Computed values

PET-OMat-S (machine-learned potential) run on NiSrGe3 (space group I4mm, No. 107) finished: formation energy = -0.5 eV/atom